| crystal | system | method | remark | result |
|---|---|---|---|---|
| amorphous In-Ga-Zn oxide (In:Ga:Zn = 1:4:1) | O atom (bonded to 2 In and 1 Ga; to 2 In and 2 Ga without the defect; 2.75 Å from the defect) at interstitial H (charge -1; as H on metal; nearest metals Ga at 1.6 Å, Ga at 2.9 Å, Ga at 3.1 Å, In at 3.2 Å and In at 3.2 Å) | DFT-r2SCAN | such values missed their lab check; a learned potential made the glass; usually not the lowest form at this charge; includes a lasting rearrangement of the glass | ¹⁷O QCC (C_Q) 5.81 MHz; EFG asymmetry parameter η 0.13 |
| O-covered Ir(111) (0.25 ML, fcc sites, 2×2) | C atom (in C2H5; bonded to 2 H and C, and to O of the surface) of reacted AlEt3 (split into C4H10Al (on Ir and O) and C2H5 (on O)), coverage 0.98 per nm² | r2SCAN ΔSCF on r2SCAN+rVV10 geometries | not checked against measurements; other products may be lower | core-level C 1s binding-energy shift (relative to C bonded to 2 H, C and Al in gaseous AlEt3, after adding the adsorbate-free surface's work function) 2.19 eV; initial-state part of the C 1s shift (relative to C bonded to 2 H, C and Al in gaseous AlEt3, after adding the adsorbate-free surface's work function) 3.79 eV; final-state (screening) part of the C 1s shift (relative to C bonded to 2 H, C and Al in gaseous AlEt3, after adding the adsorbate-free surface's work function) -1.60 eV |
| the reaction HCO* → CO* + H* on N-terminated ε-TaN(10-11) | - | harmonic transition-state theory on optB88-vdW//rev-vdW-DF2 | the same calculation in rev-vdW-DF2 missed its lab check on barriers; the saddle has no imaginary mode on a rigid slab; the barrier may be too low, as DFT didn't follow the whole path | log10 of the rate constant of the forward reaction in s⁻¹ at 200 °C -0.2; log10 of the rate constant of the forward reaction in s⁻¹ at 300 °C 2.3; log10 of the rate constant of the forward reaction in s⁻¹ at 400 °C 4.1; base-10 logarithm of the per-site reverse rate constant in s⁻¹ at 300 °C and unit coverages 5.4 |
| unsupported monoclinic θ-Al$_2$O$_3$(100) film (C2/m, 2 cation layers) | indexed on a 11.8 × 2.9 × 5.6 Å cell, bare | HSE06 on r2SCAN+rVV10 geometries | this method missed its lab check; the k-mesh can miss a band edge | ionisation energy from the bulk band edge (mean of both faces) 7.89 eV |
| Si–N bond cleavage in the silicon nitride cluster model Si(NH$_2$)$_2$F-NHSiH$_3$ by HF with H$_3$PO$_4$ in aqueous solution | 3 further explicit waters, etchant at 1 mol/L, its parts already together, associative path | PBE0-D3(BJ)/SMD//B3LYP-D4 | this method missed its lab check; the change with temperature is unreliable; probably overstates the barrier, as another protonated group would leave first; ωB97M-V's Si-N barriers are far below those from measured etch rates | log10(k$_{Eyring}$/s⁻¹) per bond at 80 °C with 1 mol/L pre-associated etchant 7.1; log10(k$_{Eyring}$/s⁻¹) per bond at 160 °C with 1 mol/L pre-associated etchant 8.3 |
| ferroelectric t-BaTiO$_3$(001) (P4mm) between (001)-oriented platinum plates with no voltage across them | 16 cation planes thick, ending in TiO2 below and BaO above, fcc Pt strained to fit the film, abrupt single-domain model, polarized toward the top interface | PBEsol on r2SCAN+rVV10 geometries | not checked against measurements | out-of-plane electric field E$_z$ inside the film (negative if antiparallel to P) 1.7 MV/cm |
| SrTiO$_3$ perovskite with 2 Al on Ti sites and 1 oxygen vacancy per 8 f.u. | lowest arrangement found, stress-free, space group Amm2 | DFT-PBEsol | not checked against measurements | calculated band-gap energy 1.69 eV |
| amorphous Si$_3$N$_4$, surface groups: 4.3 NH$_2$/nm² + 4.3 NH/nm² | reaction [C5H7O2]* + MoOF4 → F* + [C5H7O2]MoOF3 at a full inhibitor layer of acetylacetone (enol) (bound by Hacac + NH2* → C5H7O2* + NH3; 3.4 per nm²), 1.16 nm² cell, gas at 10 Pa | transition-state theory on rev-vdW-DF2//r2SCAN+rVV10 | not checked against measurements; its edge-sharing tetrahedra may be unusually reactive; one patch of a glass that a learned potential made; the slab has a lower form; with estimated vibrations | log10 of the rate constant from the adsorbed state in s⁻¹ at 400 °C -11.3 |
| the first transition state in the aqueous cleavage of the Ge-Si bond of Ge(SiH3)(OH)2-SiH3 (a cluster model of SiGe) by HCl | 3 further explicit waters, etchant at 1 mol/L, its parts already together, direct path with no adduct; at this point: Ge-Cl forms and Ge-Si breaks | B3LYP-D4/C-PCM | - | Ge–Si_LG distance (LG: leaving group) 3.652 Å; magnitude of the unstable-mode frequency 35 cm⁻¹; forming Ge–Cl bond distance 2.199 Å; forming bond–leaving group bond angle 164 deg |
| gallium monoarsenide | vanadium-for-gallium substitution, neutral, 2 unpaired electrons, 1e20 defects/cm³, 300 K, relaxation-time approximation | PBEsol (partly with r2SCAN force constants) + T-matrix and Boltzmann transport | the same calculation in r2SCAN missed its lab check; leaves out scattering by the defect's spin or reorientation; from a small supercell, whose images affect the defect strongly | 50% accumulation frequency of the lattice thermal conductivity 1.5 THz; phonon mean-free-path threshold below which 50% of heat conduction occurs 190 nm |
| one W atom on free-standing monolayer 1T-HfSe2 with two Se vacancies, one in each face and as close as they can be | where it lands, in a periodic sheet of 46 atoms | HSE06+rVV10 on r2SCAN+rVV10 geometries | - | HOMO level, with the atom-side vacuum level as zero -5.31 eV; LUMO level, with the atom-side vacuum level as zero -4.59 eV |
| a-In$_2$O$_3$ | O atom (bonded to 3 In; 2.94 Å from the defect) at interstitial H (charge -1; as H on metal; nearest metals In at 1.7 Å, In at 2.0 Å, In at 3.0 Å, In at 3.1 Å and In at 3.1 Å) | DFT-r2SCAN | not checked against measurements; a learned potential made the glass; usually not the lowest form at this charge; includes a lasting rearrangement of the glass; without the cell's charged background, about 0.2 eV higher per unit of positive charge; with the core hole its sign may differ | initial-state O 1s core-level binding energy shift relative to the O average in the defect-free film -0.02 eV; initial-state oxygen 1s core-electron binding energy minus that of the same atom without the defect 0.01 eV |